Calculated properties

Q: What does r2SCAN give for the (0001) cobalt surface (R3̄m) (6.7 Å film) (remark: doubtful)?
A: The spin polarization around the Fermi energy is -55.46 %.

Task: estimate the BEEF-vdW result for Ba2 In3 Pd4 Zn1 (C222).
Answer: density of states N(E) averaged over approximately E_F ± 0.4 eV 0.521 states/eV per atom

Q: What does LDA give for VTeI (P21/m)?
A: The net magnetization is 0.67 μ_B/atom.

Task: estimate the LDA result for neutral V_Sn (site 3 of 3) in Ge1 Sn1 (P6̄m2) (36-atom cell).
Answer: calculated E_LUMO − E_HOMO 0.000 eV

Q: What does HSE06 give for the (010) Co1 Ni2 Si5 V1 surface (Imm2) (5.7 Å film)?
A: The calculated VBM–CBM gap is 0.00 eV.

Task: estimate the HSE12s result for the (110) C1 Hf4 N3 surface (P4/mmm) (9.1 Å film).
Answer: vacuum work function 2.09 eV

Task: estimate the r2SCAN result for Au_Rh (site 1 of 3) in Al1 Ge3 Rh4 Y2 (P4̄m2) (12.5% Au).
Answer: density of states N(E) averaged over approximately E_F ± 0.4 eV 0.558 states/eV per atom

Q: What does TASK give for the (100) Al2 Ga3 P4 Sb1 surface (Imm2) (7.9 Å film)?
A: The electron affinity is 3.66 eV.

Task: estimate the N12 result for the (112̄0) Cd1 Cl6 K1 Sb1 surface (P312) (3.4 Å film) (remark: doubtful: it includes the strain energy of another functional's geometry).
Answer: surface energy per unit area 0.12 J/m²

Task: estimate the DD-RSH-CAM result for Cd_Zn (site 2 of 4) in Be1 Te8 Zn7 (Amm2) (1 in 14).
Answer: calculated largest energy gap near the Fermi level 2.678 eV and calculated E_LUMO − E_HOMO 2.678 eV

Q: What does PBEsol+SOC give for Pt substituting for S in β-SO3 (P21/c) (12.5% Pt)?
A: The net spin magnetization integrated over the cell is 1.936 μB, the largest on-site spin moment is 0.551 μB and the largest magnitude of the atomic orbital moment μ_L is 0.030 μB.

Task: estimate the rVV10 result for Bi3 S4 Sb3 Te5 (P1).
Answer: atomic volume 31.1 A^3/atom